Simulation summary

dissociative electron capture by gaseous RuOF₄ to give RuOF₃ + F⁻
functional: PBE0-D3(BJ)//ωB97X-D3(BJ)
remark: not checked against measurements
thermochemical threshold Eth(0 K): -0.40 eV

amorphous phase of In-Ga-Zn-O with 2:1:2 cation stoichiometry, In atom (neighbours O at 2.18, 2.28, 2.34, 2.39, 2.40 and 2.46 Å; H at 1.90 Å; nearest metal Ga at 3.04 Å; 1.9 Å from the defect) at interstitial H (charge -1; as H on metal; nearest metals In at 1.9 Å, In at 2.0 Å, Zn at 3.1 Å, Zn at 3.2 Å and In at 3.3 Å)
functional: r2SCAN ΔSCF
remark: not checked against measurements; a learned potential made the glass; the structure isn't a minimum in HSE06; usually not the lowest form at this charge; without the cell's charged background, about 0.2 eV higher per unit of positive charge
In 3d binding energy relative to the average for indium in the defect-free film: 0.17 eV

reaction Ru(acac)3(g) + 3/4 AlH3(N(CH3)3)(g) → Ru(s) + 3/4 AlH3(g) + Hacac(g) + 19/4 C2H4(g) + 2 CO2(g) + 3/4 HCN(g), Hacac: acetylacetone (enol), acac: acetylacetonate
functional: r2SCAN+rVV10//rev-vdW-DF2
remark: this method missed its lab check, putting depositions too far uphill
E_elec(products) − E_elec(reactants): 5.83 eV
ΔG at 200 °C with each gas at 1 bar: -0.46 eV
ΔG at 300 °C with each gas at 1 bar: -1.64 eV
ΔG at 400 °C with each gas at 1 bar: -2.80 eV

N + Sc system (two neutral atoms in free space), lowest electronic state found, relative to the separate atoms
functional: scalar-relativistic Hartree-Fock
remark: not checked against measurements; the basis may hold a barely bound electron too tightly
interaction potential at an internuclear distance of 0.5 Å: 391.3 eV

polar o-HfO₂ with 18.8% of the cations replaced by Yb and 4.69% of the O sites left vacant as compensation, stress-free, one quasi-random Hf26Yb6O61 cell, single domain, axis 1 the long one and 3 along the polarization as counted from fluorite
functional: DFT-HSE06
remark: not checked against measurements; the polar phase is strongly distorted; a more distorted form of the stress-free polar phase is lower
elastic tensor component C11: 326 GPa
elastic tensor component C22: 410 GPa
elastic tensor component C33: 400 GPa
elastic tensor component C23: 131 GPa
elastic tensor component C13: 97 GPa
elastic tensor component C12: 126 GPa

adsorbate-free CoSi₂(111) cut to expose an intact Si-Co-Si sandwich layer, F atom (bonded to Ti; F-Ti 1.77 Å) of intact adsorbed TiF4, coverage 0.91 per nm²
functional: r2SCAN ΔSCF on r2SCAN+rVV10 geometries
remark: its lab check passed, but had no case like this
F 1s BE (vs. EF, one-point calibration to experiment): 684.00 eV

amorphous In-Ga oxide (In:Ga = 2:1), O atom (bonded to 3 In and 1 Ga; 2.60 Å from the defect) at an O vacancy holding two H (charge +2; as one H on metal and a hydroxyl; the missing O was bonded to 3 In and 1 Ga; nearest metals In at 2.1 Å, Ga at 2.1 Å, In at 2.4 Å, In at 2.6 Å and In at 3.3 Å)
functional: DFT-r2SCAN
remark: not checked against measurements; a learned potential made the glass; without the cell's charged background, about 0.2 eV higher per unit of positive charge; with the core hole its sign may differ
initial-state ΔBE(O 1s) vs. the O mean in the defect-free film: 0.40 eV
initial-state ΔBE(O 1s) vs. the same atom without the defect: 0.01 eV

hydroxylated α-Al2O3(0001), with 15.3 bridging OH per nm², reaction O-H* + SiMe3(NHSiMe3) → O-SiMe3* + SiMe3(NH2) (first ligand exchange), 1.37 nm² cell
functional: r2SCAN+rVV10
change in activation energy on including ZPE, with the adsorbed state as the initial state: -0.01 eV
ZPE correction to the apparent activation barrier, measured from the separated reactants: 0.01 eV
change in zero-point energy on adsorption, before reaction: 0.01 eV
ΔZPE of reaction (separated reactants → separated products): -0.02 eV

aqueous [Ru(HO₂)₂(OH)(H₂O)₃] complex, octahedral, doublet, ligand bound by 2 O, protonated at O ×2; ligand, in any protonation state: peroxide
functional: B3LYP-D4/C-PCM with no outer waters
largest harmonic wavenumber: 3808 cm^-1

transition state of the gas-phase abstraction Ni(dmap)2 + OH → Ni(CH3N(CH3)CH2CH(CH2)O)(dmap) + H2O, doublet path; dmap: 1-dimethylamino-2-propoxide
functional: ωB97X-D3(BJ)
distance between the C and H atoms of the bond being broken: 1.25 Å
Mayer bond order of the scissile carbon–hydrogen bond: 0.63
forming O–H bond length: 1.27 Å
Mayer bond index for the forming O-H bond: 0.43

NH₃-assisted water attack on Si(SiH₃)₃–Br (molecular model of halogen-etched silicon) with Si–Br bond rupture in aqueous solution, 3 further explicit waters, etchant at 1 mol/L, direct path with no adduct
functional: ωB97M-V/SMD//B3LYP-D4
remark: this method missed its lab check; rough, as its top isn't a saddle
ΔG‡ at 25 °C (maximum rise in G from the reactants or any prior minimum): 29.7 kJ mol⁻¹
common logarithm of the transition-state theory (TST) rate per bond per second in 1 molar etchant at 25 °C: 7.6
log k2 (Eyring, per bond, k2 in M⁻¹ s⁻¹, 25 °C, infinite dilution): 7.6

the gas-phase dissociation SnF3Cl → SnF3 + Cl
functional: B2GP-PLYP-D3(BJ)//ωB97X-D3(BJ)
remark: not checked against measurements
0 K bond dissociation energy: 3.51 eV

Ge-doped o-ZrO₂ (Pca2₁) at 6.25% of the cation sites, with the dopants layered in successive adjacent cation planes perpendicular to b, stress-free, Zr30Ge2O64 cell, uniform polarization reversal with the polar and spacer layers swapping roles
functional: DFT (LDA)
remark: not checked against measurements
ΔEsw (switching barrier): 6.2 meV per formula unit
total energy change on polarization reversal with the dopant configuration frozen: 0.0 meV per formula unit
half the switched polarization along c: 46.4 μC/cm2

Cu interstitial in a-Zn₂SiO₄, charge +1, mean over cells
functional: DFT-r2SCAN
remark: a learned potential made the glass
Bader charge on the copper (Cu) atom at the migration transition state: 0.71 e
M_tot (migration transition state): 0 Bohr magnetons
shortest interatomic distance to Cu at the migration transition state: 2.00 Å
deformation energy of the glass at the diffusion transition state: 0.96 eV

stack of MoS2, MoS2 and WS2 (bottom to top) in AbA BcB CaC stacking, sites lettered from the bottom, anions in capitals, strained to a common lattice
functional: rev-vdW-DF2
remark: not checked against measurements
interlayer gap d between layers 1 and 2 from the bottom, measured between facing atomic planes: 3.017 Å
interlayer gap d between layers 2 and 3 from the bottom, measured between facing atomic planes: 3.038 Å

the reaction cyclo[CH(SiH)CHCHCHCH]* → cyclo[CH(Si)CHCHCHCH]* + H* on Si-terminated NbSi2(10-12)
functional: rev-vdW-DF2
Si-H bond length in the transition state (breaking bond): 1.97 Å
magnitude of the imaginary frequency at the transition state in the rigid-slab approximation: 358 cm^-1
Bader charge on the adsorbate in the transition state (net): -1.29 e
E_ZPE(TS) − E_ZPE(IS): -0.04 eV